Simulation summary

PBE run on Cu2OSe in P-4m2 (remark: without LO-TO splitting) finished: top zone-centre optical mode = 429 cm-1